First-principles data

| Formula | System | Theory | Remark | Result |
|---|---|---|---|---|
| MeSH adsorbed on bare Cu(111) | coverage 1.14 per nm², intact | vdW-DF2 | the same calculation in r2SCAN+rVV10 missed its lab check | E_ad (negative values indicate attraction to the surface) -0.44 eV |
| L12 Al3Li(111) with one adsorbed H atom per cell | 111 Å² surface cell | PBEsol + Boltzmann transport | the same calculation in r2SCAN missed its lab check on pure metals | degree of diffuse electron scattering, 1 - p (0 when purely specular) 0.696; resistivity size-effect coefficient per surface, Δρ × t, thick-film limit 9.84 μΩ cm nm; diffuse electron scattering cross section per defect 1.2 Å²; defect contribution to resistivity times film thickness, relative to the clean surface and normalized to 1 defect/nm² 0.17 μΩ cm nm |